With r2SCAN+rVV10, we obtain for Na2PbMnCl6 (R3, #146) a max. atomic spin moment ms of 4.557 μB.
With HISS, we obtain for the (001) Ba2CuP2O8 surface (C2/m, #12) (t_film = 6.6 Å) (remark: not the ground state) a max. atomic spin moment ms of 0.797 μB.
Calculations on the (11-20) KRhF6 surface (R-3, #148) (t_film = 3.7 Å) with HSE06 yield a max. atomic spin moment ms of 1.185 μB.
Calculations on CaV2O5 (Pmmn, #59) with PBEsol+U (remark: not the ground state) yield a max. atomic spin moment ms of 1.019 μB.
With vdW-DF-cx, we obtain for a (010)-oriented film of SrNiF4 (thickness ≈ 7 Å, indices referred to the ordered cell, Cl substituted for the outermost F) a max. atomic spin moment ms of 1.625 μB.
With PBE0-1/3, we obtain for a neutral H interstitial defect in AlBr4 (P-1, #2) (periodic cell with 30 atoms) (remark: doubtful: differences from other cells or methods may come from unequal k-meshes, smearings or other settings) a max. atomic spin moment ms of 0.371 μB.
Calculations on the (010) Cs4RhO4 surface (C2/m, #12) (t_film = 9.9 Å) with AM05 yield a max. atomic spin moment ms of 1.467 μB.
With r2SCAN+D3(BJ), we obtain for OsCl4 (Cmmm) a max. atomic spin moment ms of 1.195 μB.